Calculations on CrN₂Zr in P-6, no. 174 with SevenNet-l3i5 (machine-learned potential) yield a heat of formation of -0.6 eV atom⁻¹.
Calculations on AlPdZn in F-43m, no. 216 with DFT-PBE yield a heat of formation of -0.4 eV atom⁻¹.
With DFT-PBE, we obtain for O₈TiV₂W in Pm, no. 6 ([010]–[001] shear strain: +1.8%) an average distance from each atom to its closest neighbor of 1.920 Å, a distance from tungsten to the closest atom in its first coordination shell of 1.893 Å and a distance from W to its farthest first-shell neighbor of 2.019 Å.
With DFT-PBE, we obtain for B₂LiNaO₄ in I-4, no. 82 (remark: doubtful) a direction-averaged hole mass mh (harmonic mean) of 3.402 m_0.
Calculations on ErNb in P-6m2, no. 187 with r2SCAN+D3(BJ) yield a mean density of states in a window of roughly ±0.2 eV centred on EF of 2.928 states/eV per atom, an average Fermi velocity of 1.422 10⁵ m/s, a degree of spin polarisation around EF of -67.24 % and a largest on-site spin moment of 2.766 Bohr magnetons.
Calculations on B₃N₄Sc in Imm2, no. 44 with r2SCAN+D3(BJ) yield a mean density of states in a window of roughly ±0.2 eV centred on EF of 0.139 states/eV per atom.
Calculations on MgNSbSi in P3m1, no. 156 (uniaxial [0001] strain of -1%) with RPBE yield a lowest optical phonon frequency at Γ (imaginary shown as negative) of 116.6 cm^-1.
Calculations on Al₂GaSb₃ in P3m1, no. 156 ((10-10)-plane biaxial strain: +2.4%) with PBE+SOC yield a volume per atom of 31 Å^3/atom.